Computed values

Formula & System & Theory & Remark & Stable charge state q for all Fermi levels in the 4H-SiC gap [e] \\
\hline
N≡Si3 in place of •C≡Si3 near the {0001} 4H-SiC–SiO$_{2}$ interface & 0.9 Å from the SiO$_{2}$/4H-SiC(000$\bar{1}$) C-face interface (interface 2), on the 4H-SiC side & HSE06 & one site in one model; shallow levels aren't counted & 0.00 \\